Calculated properties

crystal, space group, case, theory, ΔHf [eV per atom]
GaGe3N5, Pm, no spin, r²SCAN, -0.22